Computed values

an O vacancy in a stack of amorphous HfO2 between Ti3AlC(001) electrodes, 6.1 Å from the electrode's outer plane at interface 1, in the amorphous HfO2, at a site bonded to 3 Hf, 7.2×10¹³ per cm² | hybrid DFT (HSE06) (remark: one site in one model; includes a false magnetism of the electrode) | charge state at the electrode Fermi level 0.00 e | ΔN_Bader of the electrode due to the defect (positive for electrons gained) 0.09 | nearest Hf-Hf distance spanning the vacancy 3.18 Å
Cl on O's site in a stack of monoclinic HfO2(010) between Mo(110) electrodes with 5.6 more O per nm², 10.1 Å from the electrode's outer plane at interface 1, in the monoclinic HfO2, at a site bonded to 3 Hf, 9.4×10¹³ per cm² | DFT (r2SCAN) (remark: one site in one model) | charge state at the electrode Fermi level 1 e | ΔN_Bader of the electrode due to the defect (positive for electrons gained) 0.35 | Bader charge of the Cl atom -0.69 e | length of the shortest bond formed by the Cl atom, with Hf 2.4 Å